With TASK, we obtain for N_O with an additional H near the a-SiO2/a-InGaZnO4 interface, model 2 (1.5 Å into the amorphous InGaZnO4 from interface 1) (remark: one site in one model; the glass itself may hold the carrier; the passivant doesn't stay bonded at the defect; a nearby site is lower; a lower state of another sort isn't counted; includes a wider rearrangement of the stack; an unsure charge correction; its depth differs with its charge; the same calculation in HSE06 missed its lab check) a transition level above valence band of amorphous InGaZnO4 (+6/+5) of 0.97 eV and a transition level above valence band of amorphous InGaZnO4 (+6/0) of 0.67 eV.